At the r2SCAN level, Ag2CrS2F (space group P-3m1) shows a B/G of 5.63, a longitudinal speed of sound of 4.21 km s⁻¹, a transverse elastic wave velocity vt of 1.59 km s⁻¹, an average sound velocity of 1.81 km s⁻¹, a Debye temperature of 212 K and a κph,min of 0.64 W m⁻¹ K⁻¹.

According to r2SCAN, rock-salt GeSe (space group Fm-3m) has a B/G of 1.26, a longitudinal speed of sound of 4.76 km s⁻¹, a transverse elastic wave velocity vt of 2.96 km s⁻¹, an average sound velocity of 3.26 km s⁻¹, a Debye temperature of 346 K and a κph,min of 0.75 W m⁻¹ K⁻¹.

According to r2SCAN, Ag5Se2S (space group Imm2) (remark: metallic, and in good metals electrons carry most of the heat) has a B/G of 4.89, a longitudinal speed of sound of 2.96 km s⁻¹, a transverse elastic wave velocity vt of 1.19 km s⁻¹, an average sound velocity of 1.34 km s⁻¹, a Debye temperature of 143 K and a κph,min of 0.38 W m⁻¹ K⁻¹.

According to r2SCAN, CrPd₂Pt₅ (space group I4/mmm) (remark: metallic, and in good metals electrons carry most of the heat) has a B/G of 3.08, a longitudinal speed of sound of 4.38 km s⁻¹, a transverse elastic wave velocity vt of 2.09 km s⁻¹, an average sound velocity of 2.35 km s⁻¹, a Debye temperature of 283 K and a κph,min of 0.78 W m⁻¹ K⁻¹.

At the r2SCAN level, La₈Ir₄Au (space group R-3m) (remark: metallic, and in good metals electrons carry most of the heat) shows a B/G of 2.20, a longitudinal speed of sound of 2.63 km s⁻¹, a transverse elastic wave velocity vt of 1.40 km s⁻¹, an average sound velocity of 1.56 km s⁻¹, a Debye temperature of 144 K and a κph,min of 0.29 W m⁻¹ K⁻¹.

According to r2SCAN, SrMg2Ga (space group Cmcm) (remark: metallic, and in good metals electrons carry most of the heat) has a B/G of 1.37, a longitudinal speed of sound of 4.57 km s⁻¹, a transverse elastic wave velocity vt of 2.78 km s⁻¹, an average sound velocity of 3.07 km s⁻¹, a Debye temperature of 307 K and a κph,min of 0.63 W m⁻¹ K⁻¹.

According to r2SCAN+rVV10, 2H-MoSe₂ (space group P6₃/mmc) has a B/G of 1.75, a longitudinal speed of sound of 3.53 km s⁻¹, a transverse elastic wave velocity vt of 2.01 km s⁻¹, an average sound velocity of 2.24 km s⁻¹, a Debye temperature of 242 K and a κph,min of 0.55 W m⁻¹ K⁻¹.

According to r2SCAN+rVV10, Ag₂SnSeS₂ (space group Cmc2₁) has a B/G of 5.07, a longitudinal speed of sound of 3.58 km s⁻¹, a transverse elastic wave velocity vt of 1.41 km s⁻¹, an average sound velocity of 1.60 km s⁻¹, a Debye temperature of 163 K and a κph,min of 0.42 W m⁻¹ K⁻¹.

At the r2SCAN level, Mn₂₄Co₅ (space group P1) (remark: metallic, and in good metals electrons carry most of the heat) shows a B/G of 1.48, a longitudinal speed of sound of 4.79 km s⁻¹, a transverse elastic wave velocity vt of 2.86 km s⁻¹, an average sound velocity of 3.16 km s⁻¹, a Debye temperature of 397 K and a κph,min of 1.0 W m⁻¹ K⁻¹.

According to r2SCAN+U, AgMnV₂O₇ (space group C2) has a B/G of 2.82, a longitudinal speed of sound of 5.35 km s⁻¹, a transverse elastic wave velocity vt of 2.63 km s⁻¹, an average sound velocity of 2.95 km s⁻¹, a Debye temperature of 373 K and a κph,min of 1.1 W m⁻¹ K⁻¹.

At the r2SCAN level, Ag₃CuF₇ (space group Cm) shows a B/G of 3.98, a longitudinal speed of sound of 3.83 km s⁻¹, a transverse elastic wave velocity vt of 1.66 km s⁻¹, an average sound velocity of 1.88 km s⁻¹, a Debye temperature of 235 K and a κph,min of 0.70 W m⁻¹ K⁻¹.

At the r2SCAN level, FeIr₈ (space group I4/mmm) (remark: metallic, and in good metals electrons carry most of the heat) shows a B/G of 1.68, a longitudinal speed of sound of 5.42 km s⁻¹, a transverse elastic wave velocity vt of 3.12 km s⁻¹, an average sound velocity of 3.46 km s⁻¹, a Debye temperature of 428 K and a κph,min of 1.1 W m⁻¹ K⁻¹.

At the r2SCAN level, Er2Zn17 (space group R-3m) (remark: metallic, and in good metals electrons carry most of the heat) shows a B/G of 1.54, a longitudinal speed of sound of 4.69 km s⁻¹, a transverse elastic wave velocity vt of 2.77 km s⁻¹, an average sound velocity of 3.07 km s⁻¹, a Debye temperature of 368 K and a κph,min of 0.92 W m⁻¹ K⁻¹.

At the r2SCAN+U level, BaV₃(BO₃)₄ (space group P1) shows a B/G of 2.43, a longitudinal speed of sound of 7.61 km s⁻¹, a transverse elastic wave velocity vt of 3.93 km s⁻¹, an average sound velocity of 4.40 km s⁻¹, a Debye temperature of 598 K and a κph,min of 1.8 W m⁻¹ K⁻¹.

According to r2SCAN, Tl₃BS₃ (space group P2₁/m) has a B/G of 2.63, a longitudinal speed of sound of 1.98 km s⁻¹, a transverse elastic wave velocity vt of 0.99 km s⁻¹, an average sound velocity of 1.12 km s⁻¹, a Debye temperature of 112 K and a κph,min of 0.25 W m⁻¹ K⁻¹.

According to r2SCAN, Fe₈Co₂Si (space group C2/m) (remark: metallic, and in good metals electrons carry most of the heat) has a B/G of 2.20, a longitudinal speed of sound of 6.10 km s⁻¹, a transverse elastic wave velocity vt of 3.25 km s⁻¹, an average sound velocity of 3.63 km s⁻¹, a Debye temperature of 479 K and a κph,min of 1.4 W m⁻¹ K⁻¹.

At the r2SCAN+rVV10 level, Sr₄P₂O (space group Cmce) shows a B/G of 1.67, a longitudinal speed of sound of 5.00 km s⁻¹, a transverse elastic wave velocity vt of 2.88 km s⁻¹, an average sound velocity of 3.20 km s⁻¹, a Debye temperature of 321 K and a κph,min of 0.68 W m⁻¹ K⁻¹.

According to r2SCAN, MgAlF₅ (space group C2/c) has a B/G of 2.10, a longitudinal speed of sound of 7.04 km s⁻¹, a transverse elastic wave velocity vt of 3.80 km s⁻¹, an average sound velocity of 4.24 km s⁻¹, a Debye temperature of 568 K and a κph,min of 1.7 W m⁻¹ K⁻¹.

At the r2SCAN level, Y12Ni5In (space group Immm) (remark: metallic, and in good metals electrons carry most of the heat) shows a B/G of 2.19, a longitudinal speed of sound of 4.14 km s⁻¹, a transverse elastic wave velocity vt of 2.21 km s⁻¹, an average sound velocity of 2.46 km s⁻¹, a Debye temperature of 251 K and a κph,min of 0.56 W m⁻¹ K⁻¹.

At the r2SCAN+U level, In₂AlMoO₆ (space group R3) shows a B/G of 2.29, a longitudinal speed of sound of 6.86 km s⁻¹, a transverse elastic wave velocity vt of 3.60 km s⁻¹, an average sound velocity of 4.03 km s⁻¹, a Debye temperature of 534 K and a κph,min of 1.6 W m⁻¹ K⁻¹.

At the r2SCAN level, Ca2Pd3AgAl4 (space group P-4m2) (remark: metallic, and in good metals electrons carry most of the heat) shows a B/G of 4.67, a longitudinal speed of sound of 4.64 km s⁻¹, a transverse elastic wave velocity vt of 1.89 km s⁻¹, an average sound velocity of 2.14 km s⁻¹, a Debye temperature of 238 K and a κph,min of 0.65 W m⁻¹ K⁻¹.

According to r2SCAN+U, Fe3OF5 (space group Cmmm) has a B/G of 3.17, a longitudinal speed of sound of 6.32 km s⁻¹, a transverse elastic wave velocity vt of 2.98 km s⁻¹, an average sound velocity of 3.36 km s⁻¹, a Debye temperature of 439 K and a κph,min of 1.3 W m⁻¹ K⁻¹.

At the r2SCAN level, VCoAs (space group Pnma) shows a B/G of 1.60, a longitudinal speed of sound of 6.29 km s⁻¹, a transverse elastic wave velocity vt of 3.67 km s⁻¹, an average sound velocity of 4.07 km s⁻¹, a Debye temperature of 518 K and a κph,min of 1.4 W m⁻¹ K⁻¹.

At the r2SCAN+U level, FeP₄O₁₁ (space group P-1) shows a B/G of 1.07, a longitudinal speed of sound of 4.91 km s⁻¹, a transverse elastic wave velocity vt of 3.17 km s⁻¹, an average sound velocity of 3.48 km s⁻¹, a Debye temperature of 443 K and a κph,min of 1.1 W m⁻¹ K⁻¹.

At the r2SCAN+rVV10 level, Ba4RhAg (space group C2/c) (remark: metallic, and in good metals electrons carry most of the heat) shows a B/G of 2.61, a longitudinal speed of sound of 2.08 km s⁻¹, a transverse elastic wave velocity vt of 1.05 km s⁻¹, an average sound velocity of 1.17 km s⁻¹, a Debye temperature of 101 K and a κph,min of 0.20 W m⁻¹ K⁻¹.

At the r2SCAN level, LaAl₂B₂₈ (space group P1) shows a B/G of 0.95, a longitudinal speed of sound of 12.0 km s⁻¹, a transverse elastic wave velocity vt of 7.95 km s⁻¹, an average sound velocity of 8.70 km s⁻¹, a Debye temperature of 1286 K and a κph,min of 3.8 W m⁻¹ K⁻¹.

According to r2SCAN, Sc3Al2B2 (space group Cmmm) (remark: metallic, and in good metals electrons carry most of the heat) has a B/G of 1.17, a longitudinal speed of sound of 8.41 km s⁻¹, a transverse elastic wave velocity vt of 5.31 km s⁻¹, an average sound velocity of 5.85 km s⁻¹, a Debye temperature of 704 K and a κph,min of 1.7 W m⁻¹ K⁻¹.

According to r2SCAN, Ca2Rh3PdAs4 (space group P-4m2) (remark: metallic, and in good metals electrons carry most of the heat) has a B/G of 5.73, a longitudinal speed of sound of 4.52 km s⁻¹, a transverse elastic wave velocity vt of 1.70 km s⁻¹, an average sound velocity of 1.93 km s⁻¹, a Debye temperature of 218 K and a κph,min of 0.64 W m⁻¹ K⁻¹.

According to r2SCAN, Ca₃MgO₄ (space group Pmmm) has a B/G of 1.45, a longitudinal speed of sound of 8.41 km s⁻¹, a transverse elastic wave velocity vt of 5.04 km s⁻¹, an average sound velocity of 5.58 km s⁻¹, a Debye temperature of 711 K and a κph,min of 1.9 W m⁻¹ K⁻¹.

According to r2SCAN, Sr3EuRhO6 (space group R-3c) has a B/G of 1.83, a longitudinal speed of sound of 5.56 km s⁻¹, a transverse elastic wave velocity vt of 3.13 km s⁻¹, an average sound velocity of 3.48 km s⁻¹, a Debye temperature of 426 K and a κph,min of 1.1 W m⁻¹ K⁻¹.

At the r2SCAN level, TaNbNi6 (space group Pmm2) (remark: metallic, and in good metals electrons carry most of the heat) shows a B/G of 2.72, a longitudinal speed of sound of 5.72 km s⁻¹, a transverse elastic wave velocity vt of 2.84 km s⁻¹, an average sound velocity of 3.19 km s⁻¹, a Debye temperature of 414 K and a κph,min of 1.2 W m⁻¹ K⁻¹.

At the r2SCAN level, Ca₂Mg₆Sn₃ (space group P-62m) (remark: metallic, and in good metals electrons carry most of the heat) shows a B/G of 1.87, a longitudinal speed of sound of 4.51 km s⁻¹, a transverse elastic wave velocity vt of 2.52 km s⁻¹, an average sound velocity of 2.80 km s⁻¹, a Debye temperature of 279 K and a κph,min of 0.59 W m⁻¹ K⁻¹.